Q: What does DFT (r2SCAN) give for the Fe<sub>2</sub>CoIr<sub>3</sub> (111) surface [Cmmm]?
A: The work function is 4.8 eV.

Q: What does DFT (r2SCAN) give for BaY<sub>2</sub>SnSe<sub>6</sub> [Pnnm]?
A: The net magnetic moment μ is 0.0 Bohr magnetons per atom.

Q: What does r2SCAN+rVV10 give for the ScHfMnCo<sub>3</sub> (12-32) surface [R3m]?
A: The specific surface energy is 2.5 J m-2.

Task: estimate the DFT (r2SCAN) result for Co13Ir2Pd2B2 [P2/m].
Answer: modulus of rigidity 75 GPa and modulus of elasticity in tension 202 GPa

Task: estimate the vdW-DF-cx result for BaSbSeS<sub>2</sub> [P2<sub>1</sub>/c].
Answer: ΔH<sub>f</sub> -1.1 eV/atom

Q: What does DFT (r2SCAN) give for MnFe<sub>6</sub>Si [Cmmm]?
A: The modulus of rigidity is 70 GPa and the modulus of elasticity in tension is 183 GPa.

Q: What does r2SCAN+rVV10 give for Mn<sub>2</sub>InCrS<sub>6</sub> [C2/c]?
A: The ΔH<sub>f</sub> is -0.9 eV/atom.

Task: estimate the DFT (r2SCAN) result for AlSi<sub>6</sub> [Pmma].
Answer: V/N 20 A^3/atom